r²SCAN gives Nb at the C position in beta-silicon carbide a net atomic charge of Nb from Bader analysis, defect charge state +3 of 0.96 e, a net atomic charge of Nb from Bader analysis, defect charge state +2 of 0.53 e and a net atomic charge of Nb from Bader analysis, defect charge state +1 of 0.18 e.
r²SCAN predicts that Nb on Zr's site in ZrO2 [P42/nmc] has a net atomic charge of Nb from Bader analysis, defect charge state +1 of 2.87 e, a net atomic charge of Nb from Bader analysis, defect charge state 0 of 2.50 e and a net atomic charge of Nb from Bader analysis, defect charge state -1 of 2.07 e.
r2SCAN+rVV10 predicts that Nb at the Sn position in α-tin monoxide [P4/nmm] (remark: this charge state isn't settled) has a net atomic charge of Nb from Bader analysis, defect charge state +1 of 1.92 e.
r²SCAN predicts that Nb at the W position in WO3 (tungsten trioxide) [P2_1/c] (remark: this charge state isn't settled) has a net atomic charge of Nb from Bader analysis, defect charge state +2 of 2.86 e and a net atomic charge of Nb from Bader analysis, defect charge state -1 of 2.90 e.